Calculated properties

- arsenolite (As2O3) (Fd-3m): r²SCAN+rVV10 net magnetization 0.00 μB/atom
- La3Au3Sb4 (I-43d): r2SCAN volume per atom 26.6 A^3/atom
- Nb2O2BrF5 (P1): HSE06 calculated smallest direct gap 2.95 eV
- Ba2CuO2Cl (R-3m): r²SCAN+rVV10 net magnetization 0.00 μB/atom